Computed values

Sc3B4Cl (P-6m2) by r2SCAN -> net magnetic moment 0.00 μB per atom
LiZn2O2(OH) (Cmc2_1) by r2SCAN+D4 -> net magnetic moment 0.00 μB per atom